Calculated properties

At the r²SCAN+rVV10 level, a (11-20) slab of indium aluminum bismuth antimonide (InAl<sub>4</sub>Bi<sub>2</sub>Sb<sub>3</sub>) (space group R3m) shows an E<sub>surf</sub> of 0.6 J m⁻².